crystal  space group  system  method  remark  result
Be2MgS3  Cc, #9  Cl_S, Wyck. 4a, frac. coords. 0.35 0.4 0.09, most defect-favoring growth limit  r2SCAN with HSE06 band edges  further charges may be stable  defect formation energy at mid-gap 0.43 eV
Ni9RhTi2  P4/mmm, #123  V_Ni^{0}, Ni-rich chemical potential, lattice site 1c, frac. coords. [0.5, 0.5, 0]  r2SCAN meta-GGA  -  formation energy E_f 1.48 eV
NNbO3Sr2  Cmcm, #63  (110) face, terminated by half a plane of O, with O beneath  r2SCAN meta-GGA  -  isotropic part of the surface stress tensor (positive for tension) -0.9 N/m
CdCu4S8Sn2Zn  P-42m, #111  Zn_Cu, growth conditions most conducive to defect formation  r2SCAN with HSE06 band edges  -  defect formation energy at mid-gap 0.32 eV
dicopper sulfate  Fddd, #70  (011) face, Cu-terminated, with O beneath  r2SCAN+rVV10  -  isotropic part of the surface stress tensor (positive for tension) -1.9 N/m
Ni2Te3Zr  P21/m, #11  -  r2SCAN+rVV10  -  overall nucleus-to-nucleus thickness of the 2D sheet 3.82 angstrom; interlayer spacing in the crystal 6.68 angstrom; shortest interatomic distance between layers 3.84 angstrom
N3OTi4  Pm-3m, #221  V_O^{0}, oxygen chemical potential at its upper limit  r2SCAN meta-GGA  -  formation energy E_f 4.58 eV
Ca2CuNi3Si2  P3m1, #156  (10-11) face, Ni-terminated, with Cu beneath  r2SCAN meta-GGA  -  electron work function 3.65 eV
MgSnAsP  I212121  O on P's site, in the growth that favours it most  r2SCAN+rVV10 with HSE06 band edges  -  E_f(q = +1, E_F = E_VBM) 2.17 eV; E_f(q = 0, E_F = E_VBM) 2.78 eV; E_f(q = -1, E_F = E_VBM) 3.72 eV
Ag2In2SSe3  C2, #5  N_S  HSE06 hybrid DFT  -  E(0/-1) - E_VBM 0.52 eV; E_CBM - E(0/-1) 0.65 eV
GeHfV  P4/nmm, #129  (001) face, Hf-terminated, with Ge beneath  r2SCAN meta-GGA  -  E_surf 2.33 J/m2
AlMnO5Y  Pbam, #55  (100) face, terminated by 2 O, with Y beneath  r2SCAN+U  -  change in distance of the outermost O atoms from the slab midplane on relaxation -0.03 angstrom
zirconium(IV) silicate  I41/amd, #141  F_O-Y_Zr associate  PBE0  -  E_bind (F_O^{+1} + Y_Zr^{0} ⇌ (F_O-Y_Zr)^{+1}, > 0 is attractive) 0.30 eV; E_bind (F_O^{+1} + Y_Zr^{-1} ⇌ (F_O-Y_Zr)^{0}, > 0 is attractive) 0.56 eV
Cu3AsSSe3  I-42m, #121  randomly mixed alloy  r2SCAN meta-GGA  -  energy of mixing 5.2 meV/atom; alloy interaction parameter 0.056 eV per shared site; density 5.40 g cm⁻³; departure of the cell volume from Vegard's law (positive if larger) 0.1 %
Al4Cr2O9  P-3c1  (0001) surface, ending in Al over 3 O  r2SCAN+U  -  energy of filled surface states above the top of the valence band 0.37 eV; isotropic part of the surface stress tensor (positive for tension) -4.1 N/m
Cu3Sn  P63/mmc, #194  In at infinite dilution  r2SCAN meta-GGA  it replaces Sn  dissolution energy at saturation -0.06 eV; solute-induced volume change -1.1 Å³ per solute atom
MoNb9O25  C2, #5  (10-1) face, O-terminated, with Nb, O (out of NbO), half a plane of O, Nb (out of NbO), O, O and O beneath  r2SCAN+U  -  E_surf 0.92 J/m2
layered monoclinic germanium disulphide  -  Co_Ge, atomic position 4e: 0.33, 0.15, 0.72  r2SCAN+rVV10 with HSE06 band edges  -  PL band width W(300 K) for electron capture by the 0 state 0.42 eV
Co2FeGe2  Pmma, #51  (101) face, Ge-terminated, with Co beneath and, on the other side, Ge-terminated, with FeCo beneath  r2SCAN meta-GGA  -  mean surface energy γ 1.73 J/m2; average isotropic surface stress (positive = tensile) 1.7 N/m
ZrO2  P21/c  Sr migration by the vacancy mechanism, monoclinic, on Zr's site, paired with a vacancy of Zr, charge -6  HSE06 hybrid DFT  The guest and the vacancy have formal charges of one sign, so they may repel, and be kept together only by the definition  migration barrier along [0 1 0] 2.99 eV; energy of the highest saddle point for an impurity jump 2.18 eV
CuEuIn4  Cmcm, #63  (010) face, terminated by half a plane of In, with In beneath  r2SCAN meta-GGA  -  local magnetic moment of the topmost Eu atoms 6.93 μB
Al2Ca3P4  C2/c, #15  P_i, growth conditions most conducive to defect formation  r2SCAN with HSE06 band edges  -  defect formation energy at mid-gap 1.40 eV
bismuth tetrathiophosphate  Ibca, #73  Cl_S, Wyckoff position 16f (0.1, 0.11, 0.5)  HSE06 hybrid DFT  -  E(+1/-1) - E_VBM 2.08 eV; E_CBM - E(+1/-1) 0.21 eV
defect chalcopyrite CdGa2Se4  I-4  (112) surface, ending in 1.5 Se (out of 2 Se) over CdGa2, from the bulk band edges  r2SCAN+rVV10  -  IP 6.53 eV
Ba2Bi2Mg  Cmc21, #36  Bi_i  r2SCAN+rVV10 with HSE06 band edges  further charges may be stable  zero-phonon line (ZPL) for hole capture at q = -1 0.54 eV; lattice reorganization energy λ (h⁺ capture, initial q = -1) 0.29 eV; average phonon energy ⟨ħω⟩ for hole trapping at a defect of charge -1 9 meV; lower limit of the Huang-Rhys parameter for hole capture at q = -1 30.7; classical hole capture barrier (q = -1) 0.05 eV
PdTe4Ti  P2/m, #10  -  r2SCAN+rVV10  -  Ti-projected spin moment magnitude from a calculation with spin-orbit coupling 0.21 μB; total spin mag. moment incl. SO coupling 0.32 μB per formula unit
monoclinic hafnium(IV) oxide  -  Al_Hf-Sn_Hf associate  PBE0  -  E(0/-1) - E_VBM 1.20 eV; E(-1/-3) - E_VBM 4.86 eV
wolframite-type GaTaO4  P2/c  (010) surface, ending in 2 O over Ga  r2SCAN meta-GGA  -  change in distance of the outermost O atoms from the slab midplane on relaxation 0.00 angstrom
β-indium(II) selenide  -  small electron polaron  r2SCAN+rVV10  no self-trapped carrier was found  self-trapping energy 0.00 eV
layered perovskite strontium pyroniobate  Cmc21, #36  (150) face, SrO2-terminated, with Nb beneath, from the bulk band edges  r2SCAN meta-GGA  -  IP 6.55 eV
Cu0.25Ag0.75AlS2  I-42d, #122  randomly mixed alloy  HSE06 hybrid DFT  -  theoretical band gap with SOC 2.96 eV; theoretical bandgap bowing coefficient b 1.02 eV
T2-MgAl2C2  P-3m1  (0001) surface, ending in Al over C  r2SCAN meta-GGA  -  change in distance of the outermost Al atoms from the slab midplane on relaxation -0.02 angstrom